Simulation summary

[r²SCAN+rVV10 with HSE06 band edges] γ-indium monoselenide [R3m, no. 160], Si(Se), 3a site, 3-fold coordinated by In, average neighbour distance 2.65 Å, with elemental reservoirs (remark: not checked against measurements): formation energy with the Fermi level at midgap = 3.37 eV, stable charge state q at midgap E_F = -1 e
[r²SCAN+rVV10 with HSE06 band edges] 2H-MoTe2 [P63/mmc], Sn on Te's site, with the pure elements as reservoirs (remark: not checked against measurements): formation energy with the Fermi level at midgap = 2.05 eV, stable charge state q at midgap E_F = 0.00 e
[rev-vdW-DF2 with HSE06 band edges] zincblende gallium phosphide [F-43m, no. 216], Ru(Ga), chemical potentials referenced to the elemental phases (remark: not checked against measurements): formation energy with the Fermi level at midgap = 1.79 eV, stable charge state q at midgap E_F = 0.00 e
[r²SCAN with HSE06 band edges] dysprosium oxide [Ia-3, no. 206], F(O), chemical potentials referenced to the elemental phases (remark: the guest's 4f shell is frozen; not checked against measurements): formation energy with the Fermi level at midgap = -1.21 eV, stable charge state q at midgap E_F = 1 e
[HSE06] t-zirconia, F(O), chemical potentials referenced to the elemental phases (remark: not checked against measurements): formation energy with the Fermi level at midgap = -1.30 eV, stable charge state q at midgap E_F = 1 e, defect formation energy ΔH_D,q (q = +1, E_F = E_V) = -4.17 eV, defect formation energy ΔH_D,q (q = -1, E_F = E_V) = 6.66 eV
[rev-vdW-DF2 with HSE06 band edges] zincblende gallium arsenide [F-43m, no. 216], substitutional vanadium on the Ga site, chemical potentials referenced to the elemental phases (remark: not checked against measurements): formation energy with the Fermi level at midgap = 1.28 eV, stable charge state q at midgap E_F = 0.00 e
[r²SCAN+rVV10 with HSE06 band edges] rhombohedral Bi2Te3 [R-3m], interstitial Al, with the pure elements as reservoirs (remark: a lower state may be missing; not checked against measurements): formation energy with the Fermi level at midgap = -0.02 eV, stable charge state q at midgap E_F = 3 e
[rev-vdW-DF2 with HSE06 band edges] CuAu-I GaAlAs2, F(As), ordered structure, atoms exchanged with the bulk elements (remark: not checked against measurements): formation energy with the Fermi level at midgap = -1.86 eV, stable charge state q at midgap E_F = 0.00 e
[HSE06] tetragonal tin monoxide, N(O), chemical potentials referenced to the elemental phases (remark: an unsure finite-size correction; not checked against measurements): formation energy with the Fermi level at midgap = 3.21 eV, stable charge state q at midgap E_F = -1 e, defect formation energy ΔH_D,q (q = -1, E_F = E_V) = 3.38 eV
[rev-vdW-DF2 with HSE06 band edges] monoclinic HfO2 [P21/c], Si on Hf's site, with the pure elements as reservoirs (remark: not checked against measurements): formation energy with the Fermi level at midgap = 4.68 eV, stable charge state q at midgap E_F = 0.00 e
[rev-vdW-DF2 with HSE06 band edges] HZO [Cmmm, no. 65], B(O), at the 4j position with 2 hafnium and 1 zirconium neighbors averaging 2.10 Å away, using elemental reservoirs (remark: an unsure finite-size correction; not checked against measurements): formation energy with the Fermi level at midgap = 4.71 eV, stable charge state q at midgap E_F = 5 e
[r²SCAN+rVV10 with HSE06 band edges] alpha-germanium telluride, F(Te), chemical potentials referenced to the elemental phases (remark: not checked against measurements): formation energy with the Fermi level at midgap = -1.61 eV, stable charge state q at midgap E_F = 1 e
[HSE06] zincblende cadmium sulfide, Mo(Cd), chemical potentials referenced to the elemental phases (remark: a hybrid suits this metal reservoir poorly; not checked against measurements): formation energy with the Fermi level at midgap = 1.50 eV, stable charge state q at midgap E_F = 2 e, defect formation energy ΔH_D,q (q = +2, E_F = E_V) = -0.61 eV, defect formation energy ΔH_D,q (q = +1, E_F = E_V) = 0.72 eV, defect formation energy ΔH_D,q (q = 0, E_F = E_V) = 2.68 eV
[HSE06] hexagonal gallium nitride, Cd(Ga), chemical potentials referenced to the elemental phases (remark: not checked against measurements): formation energy with the Fermi level at midgap = 3.44 eV, stable charge state q at midgap E_F = -1 e, defect formation energy ΔH_D,q (q = 0, E_F = E_V) = 4.54 eV, defect formation energy ΔH_D,q (q = -1, E_F = E_V) = 5.04 eV
[rev-vdW-DF2 with HSE06 band edges] β-MoSi2 [P6222], Cl on Si's site, with the pure elements as reservoirs (remark: an unsure finite-size correction; not checked against measurements): formation energy with the Fermi level at midgap = 3.68 eV, stable charge state q at midgap E_F = -3 e
[rev-vdW-DF2 with HSE06 band edges] zinc-blende AlAs [F-43m], Sr on Al's site, with the pure elements as reservoirs (remark: not converged with the cell's size; not checked against measurements): formation energy with the Fermi level at midgap = 1.39 eV, stable charge state q at midgap E_F = 0.00 e
[rev-vdW-DF2 with HSE06 band edges] wurtzite beryllium oxide [P6_3mc, no. 186], Hf(Be), chemical potentials referenced to the elemental phases (remark: not converged with the cell's size; an unsure finite-size correction; not checked against measurements): formation energy with the Fermi level at midgap = 5.50 eV, stable charge state q at midgap E_F = 2 e
[r²SCAN with HSE06 band edges] ScAl7N8 [Cm, no. 8], B(i), ordered structure, atoms exchanged with the bulk elements (remark: a lower state may be missing; not checked against measurements): formation energy with the Fermi level at midgap = 2.69 eV, stable charge state q at midgap E_F = 2 e
[HSE06] antimonselite (antimony selenide), As(Sb), 4c Wyckoff site, 5 Se neighbors at an average of 2.84 Å, chemical potentials referenced to the elemental phases (Δμ_i = 0) (remark: not checked against measurements): formation energy with the Fermi level at midgap = 0.44 eV, stable charge state q at midgap E_F = 0.00 e, defect formation energy ΔH_D,q (q = 0, E_F = E_V) = 0.44 eV
[r²SCAN with HSE06 band edges] α-Si3N4 [P31c], Ti on Si's site, on the 6c site with 4 N neighbours at a mean 1.74 Å, with the pure elements as reservoirs (remark: not checked against measurements): formation energy with the Fermi level at midgap = -0.03 eV, stable charge state q at midgap E_F = 0.00 e
[HSE06] wurtzite CdSe [P63mc], Sb on Se's site, with the pure elements as reservoirs (remark: not checked against measurements): formation energy with the Fermi level at midgap = 2.66 eV, stable charge state q at midgap E_F = 0.00 e, defect formation energy ΔH_D,q (q = +3, E_F = E_V) = 1.74 eV, defect formation energy ΔH_D,q (q = 0, E_F = E_V) = 2.66 eV, defect formation energy ΔH_D,q (q = -1, E_F = E_V) = 3.57 eV
[r²SCAN with HSE06 band edges] anatase titanium dioxide, Co(i), chemical potentials referenced to the elemental phases (remark: a lower state may be missing; not checked against measurements): formation energy with the Fermi level at midgap = -1.77 eV, stable charge state q at midgap E_F = 3 e
[rev-vdW-DF2 with HSE06 band edges] hexagonal germanium dioxide, Zn(i), chemical potentials referenced to the elemental phases (remark: a lower state may be missing; not checked against measurements): formation energy with the Fermi level at midgap = -1.00 eV, stable charge state q at midgap E_F = 2 e
[rev-vdW-DF2 with HSE06 band edges] wurtzite indium nitride [P6_3mc, no. 186], Cl(N), chemical potentials referenced to the elemental phases (remark: an unsure finite-size correction; not converged with the cell's size; not checked against measurements): formation energy with the Fermi level at midgap = -2.20 eV, stable charge state q at midgap E_F = 2 e
[r²SCAN with HSE06 band edges] GeSi3 [P-4m2, no. 115], Ta(Si), at the 2g position of the ordered alloy, a site surrounded by 2 Si and 2 Ge atoms at 2.38 Å on average, with chemical potentials set to their elemental values (remark: not checked against measurements): formation energy with the Fermi level at midgap = 3.32 eV, stable charge state q at midgap E_F = 0.00 e
[HSE06] zincblende aluminum phosphide [F-43m, no. 216], Si(P), chemical potentials referenced to the elemental phases (remark: not checked against measurements): formation energy with the Fermi level at midgap = 2.75 eV, stable charge state q at midgap E_F = -1 e, defect formation energy ΔH_D,q (q = +1, E_F = E_V) = 2.94 eV, defect formation energy ΔH_D,q (q = 0, E_F = E_V) = 3.15 eV, defect formation energy ΔH_D,q (q = -1, E_F = E_V) = 3.90 eV
[HSE06] diamond cubic silicon [Fd-3m, no. 227], Mo(i), chemical potentials referenced to the elemental phases (remark: a lower state may be missing; a hybrid suits this metal reservoir poorly; not checked against measurements): formation energy with the Fermi level at midgap = 2.33 eV, stable charge state q at midgap E_F = 0.00 e, defect formation energy ΔH_D,q (q = +1, E_F = E_V) = 2.01 eV, defect formation energy ΔH_D,q (q = 0, E_F = E_V) = 2.33 eV
[HSE06] tetragonal barium titanate [P4mm, no. 99], Mo(i), chemical potentials referenced to the elemental phases (remark: the perfect host is probably unstable at 0 K; a lower state may be missing; a hybrid suits this metal reservoir poorly; not checked against measurements): formation energy with the Fermi level at midgap = 2.23 eV, stable charge state q at midgap E_F = 5 e, defect formation energy ΔH_D,q (q = +5, E_F = E_V) = -6.18 eV, defect formation energy ΔH_D,q (q = +4, E_F = E_V) = -4.37 eV, defect formation energy ΔH_D,q (q = +3, E_F = E_V) = -2.23 eV, defect formation energy ΔH_D,q (q = +2, E_F = E_V) = 0.24 eV
[r²SCAN+rVV10 with HSE06 band edges] zincblende indium arsenide, Si(In), chemical potentials referenced to the elemental phases (remark: not checked against measurements): formation energy with the Fermi level at midgap = 0.58 eV, stable charge state q at midgap E_F = 1 e
[rev-vdW-DF2 with HSE06 band edges] zincblende aluminum antimonide, Mo(Al), chemical potentials referenced to the elemental phases (remark: not checked against measurements): formation energy with the Fermi level at midgap = 3.57 eV, stable charge state q at midgap E_F = -1 e
[rev-vdW-DF2 with HSE06 band edges] periclase (magnesium oxide), Ce(Mg), chemical potentials referenced to the elemental phases (remark: an unsure finite-size correction; not checked against measurements): formation energy with the Fermi level at midgap = 1.75 eV, stable charge state q at midgap E_F = 2 e
[rev-vdW-DF2 with HSE06 band edges] c-boron nitride, Mg(i), chemical potentials referenced to the elemental phases (remark: a lower state may be missing; not checked against measurements): formation energy with the Fermi level at midgap = 13.40 eV, stable charge state q at midgap E_F = 2 e